Computed values

We ran r2SCAN+D3(BJ) on the In_V defect in HfVS4 (space group P-3m1, No. 164) (1 in every 6 substituted) (remark: doubtful) and found that its lattice constant c is 22.74 Å.

We ran HSE06 on the Br_O defect in tetragonal zircon bismuth vanadate (space group I41/amd, No. 141) (1 in every 24 substituted) and found that its lattice constant c is 6.523 Å, its mean distance from the doped site to its nearest neighbour is 2.344 Å and its change in volume per atom is 7.869 %.

We ran r2SCAN+D3(BJ) on the W_Mo defect (site 1 of 2) in TaMo3Se6Te2 (space group P-6m2, No. 187) (1 in every 12 substituted) (remark: doubtful: the cells may differ in a second way, such as a distortion that only some of them made, so their differences needn't come from the stated change) and found that its lattice constant c is 26.93 Å and its change in volume per atom is 0.398 %.

When Mo3FeAl2C2 (space group Cm, No. 8) is calculated with r²SCAN (remark: doubtful: a missing or small moment may come from starting with too little spin, or none), the lattice constant c is 13.05 Å, the density is 6.972 g/cm³, the mean distance to the nearest neighbour is 2.208 Å and the mean distance from Fe to its 3 nearest neighbours is 1.865 Å.